Calculations on the neutral P self-interstitial in MnPt5P (P4/mmm) (28-atom supercell, referenced to the pure elements) with HSE06 (remark: doubtful: it includes the strain energy of another functional's geometry) yield a ΔE_f of 2.06 eV.

With r2SCAN, we obtain for a neutral Ga vacancy (site 4 of 4) in Ga4Al3AsSb6 (P1) (42-atom cell, from the pure elements) a ΔE_f of 2.54 eV.

Calculations on neutral Pt on the Sc site (15-fold site) in Sc3PtC (Imma) (30-atom supercell, referenced to the pure elements) with r2SCAN yield a ΔE_f of 0.12 eV.

Calculations on a neutral Pt vacancy defect (site 3 of 3) in Pt3In (C2/m) (32-atom host supercell, Pt-rich regime) with AM05 (remark: doubtful: it includes the strain energy of another functional's geometry) yield a ΔE_f of 1.22 eV.

Calculations on a neutral Al vacancy (5-fold site) in Sr2Pt4GaAl3 (P-4m2) (30-atom cell, from the pure elements) with HSE06 (remark: doubtful: it includes the strain energy of another functional's geometry) yield a ΔE_f of 2.25 eV.

With PBEsol, we obtain for neutral Zn on the Ag site in AgZn4 (C2/m) (30-atom host supercell, Zn-rich regime) a ΔE_f of 0.31 eV.

With PBEsol, we obtain for a neutral At-on-Zn antisite in ZnAt2 (I-42d) (30-atom cell, Zn-rich) a ΔE_f of 3.55 eV.

With r2SCAN+rVV10, we obtain for a neutral Cd vacancy defect (next to 1 S and 3 Se) in Cd2Zn3S3Se2 (Cm) (30-atom supercell, referenced to the pure elements) (remark: doubtful: it includes the strain energy of another functional's geometry) a ΔE_f of 3.24 eV.

With r2SCAN+SOC, we obtain for a neutral Al vacancy (site 2 of 3) in Sr2AuAg3Al4 (P-4m2) (30-atom cell, from the pure elements) (remark: doubtful: it includes the strain energy of another functional's geometry) a ΔE_f of 1.21 eV.

With PBEsol, we obtain for a neutral Si vacancy defect (9-fold site) in Co6ZrSi4 (P-6m2) (33-atom supercell, referenced to the pure elements) a ΔE_f of 4.35 eV.

Calculations on a neutral Mg vacancy (site 2 of 3) in Mg5Pd (P4/mmm) (24-atom cell, Pd-rich) with MACE-MPA-0 (machine-learned potential) yield a ΔE_f of 1.24 eV.

With HSE06, we obtain for a neutral Cu vacancy defect (6-fold site) in Cu2ZnO4 (R3m) (28-atom supercell, referenced to the pure elements) (remark: doubtful: it includes the strain energy of another functional's geometry) a ΔE_f of 4.44 eV.

Calculations on neutral Hf on the Nb site (site 1 of 3) in HfNb3WC5 (R3m) (40-atom supercell, referenced to the pure elements) with optB88-vdW (remark: doubtful: it includes the strain energy of another functional's geometry) yield a ΔE_f of -1.28 eV.

Calculations on a neutral B interstitial defect in Sb3Te2S (P-3m1) (48-atom supercell, referenced to the pure elements) with optB86b-vdW (remark: doubtful: it includes the strain energy of another functional's geometry) yield a ΔE_f of 2.53 eV.

With HSE06, we obtain for a neutral Cu interstitial defect in Pb5STe4 (C2/m) (30-atom supercell, referenced to the pure elements) (remark: doubtful: it includes the strain energy of another functional's geometry) a ΔE_f of 0.90 eV.

With PET-OMat-S (machine-learned potential), we obtain for neutral Hf on the Ti site in HfTiMo2N4 (C2/m) (32-atom supercell, referenced to the pure elements) a ΔE_f of 0.52 eV.

Calculations on a neutral Ti vacancy in KLaTi2O6 (P4/mmm) (40-atom cell, from the pure elements) with vdW-DF-cx (remark: doubtful: it includes the strain energy of another functional's geometry) yield a ΔE_f of 14.98 eV.

With rVV10, we obtain for a neutral H interstitial in NbWS4 (P1) (36-atom cell, from the pure elements) a ΔE_f of -0.05 eV.

Calculations on a neutral Ti-on-Hf antisite in HfTiAl2 (P4/mmm) (32-atom cell, from the pure elements) with PET-OMAD-S (machine-learned potential) yield a ΔE_f of -0.01 eV.

Calculations on the neutral Ti self-interstitial in Ti6FeIn2 (P-62m) (27-atom supercell, referenced to the pure elements) with LAK (remark: doubtful: it includes the strain energy of another functional's geometry) yield a ΔE_f of 3.34 eV.

Calculations on a neutral Nb vacancy defect in ZrNbSi2As2 (P4mm) (24-atom supercell, referenced to the pure elements) with r2SCAN yield a ΔE_f of 4.24 eV.

Calculations on a neutral O interstitial defect in BaSr2Zn (C2/m) (32-atom supercell, referenced to the pure elements) with HSE06 (remark: doubtful: it includes the strain energy of another functional's geometry) yield a ΔE_f of -4.89 eV.

With PBEsol, we obtain for a neutral Si vacancy defect (site 2 of 2) in W2TiSi2C5 (P3m1) (40-atom supercell, referenced to the pure elements) a ΔE_f of 3.85 eV.

Calculations on the neutral Bi self-interstitial in CuHf2Bi3 (P-4m2) (24-atom supercell, referenced to the pure elements) with PBEsol yield a ΔE_f of 0.71 eV.

Calculations on a neutral C interstitial in Ni2H (P-3m1) (27-atom cell, Ni-rich) with SevenNet-0 (machine-learned potential) yield a ΔE_f of 0.47 eV.

With PBEsol, we obtain for neutral Al on the Mo site (next to 9 Al and 3 Ni) in Mo2NiAl9 (P1) (36-atom supercell, referenced to the pure elements) a ΔE_f of -0.17 eV.

With optB88-vdW, we obtain for the neutral Pt self-interstitial in CaPtGe (P31m) (27-atom supercell, referenced to the pure elements) (remark: doubtful: it includes the strain energy of another functional's geometry) a ΔE_f of 1.82 eV.

Calculations on a neutral Ni vacancy defect (4-fold site) in Y2RuNi3Ga4 (P-4m2) (30-atom supercell, referenced to the pure elements) with HSE06 (remark: doubtful: it includes the strain energy of another functional's geometry) yield a ΔE_f of 1.68 eV.

Calculations on neutral Rh on the Ir site in Ti2IrRh9 (P4/mmm) (48-atom supercell, referenced to the pure elements) with PET-OMat-S (machine-learned potential) yield a ΔE_f of 0.05 eV.

With HSE06, we obtain for a neutral Cu interstitial in KHO (P21/c) (24-atom cell, from the pure elements) a ΔE_f of 3.41 eV.

With PBEsol, we obtain for neutral Au on the Sc site (next to 6 Au, 2 Pt and 6 Sc) in Sc4PtAu3 (Pmmm) (32-atom supercell, referenced to the pure elements) a ΔE_f of 0.17 eV.

With HSE06, we obtain for a neutral Ge-on-Sn antisite (site 1 of 2) in Sn2Si6C7Ge (Cm) (32-atom cell, from the pure elements) (remark: doubtful: it includes the strain energy of another functional's geometry) a ΔE_f of -1.08 eV.